1. Ga4Al4Se7S [P3m1]: HSE06+D3 theoretical band gap 1.94 eV
2. GaAlFe2Cr4 [Pmmn], (010) in-plane biaxial strain of -3%: r2SCAN meta-GGA cell volume per atom 10.9 Å³ per atom
3. TaBiO4 [P2/c], constrained to the InTaO4 lattice: r2SCAN+rVV10 average electron effective mass 0.89 mₑ
4. GaBiO2 [C2/m]: r2SCAN meta-GGA E_f -1.41 eV per atom
5. LaSrF5 [P4/mmm]: DFT-LDA average electron effective mass 0.72 mₑ
6. Fe5Cr3 [Cmmm], (001) in-plane biaxial strain of +1%: DFT (PBEsol) (remark: doubtful) a 7.016 Å, lattice parameter b 7.026 Å, unit-cell edge length c 3.428 Å, ρ_calc 8.554 g/cm3, ⟨dNN⟩ 2.443 Å, shortest Cr–neighbor distance in the first coordination shell 2.428 Å
7. MnCdSe2 [Cm], biaxially strained by +1.6% in the (001) plane, cell otherwise fixed: DFT (PBEsol) largest atomic spin magnetic moment 4.184 μB, E_strain 4.558 meV atom⁻¹, average in-plane stress (σxx + σyy)/2 (tensile > 0) 1.768 GPa
8. CoVSi [R-3m]: HSE06 hybrid DFT theoretical band gap 0.58 eV
9. InAl5P5Sb [Cm]: r2SCAN meta-GGA a 13.27 Å, lattice parameter b 3.998 Å, unit-cell edge length c 11.32 Å, ρ_calc 3.219 g/cm3, ⟨dNN⟩ 2.401 Å, interaxial angle β in the conventional cell 115.3 deg
10. GaFe2Ti [Fm-3m]: PBEsol+DMFT largest lasting magnetic moment of any d shell in the paramagnetic regime 0.583 μB, highest instantaneous on-site magnetic moment of the d electrons 1.849 μB, mass enhancement m*/m 1.712
11. VCrFe4Pt18 [I4/mmm], -2.4% biaxial strain in the (001) plane: DFT (PBEsol) (remark: not the ground state) cell volume per atom 14.1 Å³ per atom
12. SnCu2Te3 [Cc], uniaxial strain ∥ [001]: -3%, transverse dimensions constant: r2SCAN meta-GGA DOS within ~0.4 eV of EF 0.173 states/eV per atom, E_strain 7.575 meV atom⁻¹, axial stress under uniaxial loading (tensile positive) -2.730 GPa
13. Mo3V2Ta [I4/mmm]: DFT (PBEsol) (remark: without LO-TO splitting) maximum zone-center phonon frequency (no LO-TO splitting) 301 cm-1
14. SnPtS3Te [P3m1], -0.8% uniaxial strain along [11-20]: HSE06 hybrid DFT DOS within ~0.2 eV of EF 0.167 states/eV per atom
15. Ga5InP6 [Pmm2], +2.25% shear deformation between [100] and [010]: HSE06@PBE (remark: doubtful: the k-points may have missed a band edge, or a crossing of bands) theoretical band gap 2.08 eV
16. Ga5AlCu2Gd2 [Amm2]: HSE06 hybrid DFT magnetization M 1.43 μ_B/atom
17. SnSiS2Se2, nanosheet: HSEsol valence band maximum below the vacuum level 6.64 eV
18. Pb3Pt2 [P-3m1]: r2SCAN meta-GGA B0 74 GPa
19. Y2O2Te [I4/mmm], biaxially strained by +2% in the (110) plane, cell otherwise fixed: HSE06 hybrid DFT (remark: doubtful) average electron effective mass 1.27 mₑ
20. ZnHg3S2Te2 [P3m1]: DFT (PBEsol) (remark: doubtful) cell volume per atom 28.3 Å³ per atom
21. CoPt2Nb [P4/mmm]: RPA@r2SCAN (remark: doubtful: it includes the strain energy of another functional's geometry) E_f -0.49 eV per atom
22. Ru5CoNi2 [I4/mmm], at 8 GPa: optB88-vdW DOS within ~0.2 eV of EF 1.172 states/eV per atom, spin polarization ratio near the Fermi energy -4.56 %, largest atomic spin magnetic moment 1.068 μB
23. C8H6I2N2 [Pca21]: MS-PBEl average electron effective mass 1.58 mₑ
24. Ga3In4P3As4 [R3m], under 3 GPa pressure: PET-OMat-S (machine-learned potential) cell volume per atom 24.6 Å³ per atom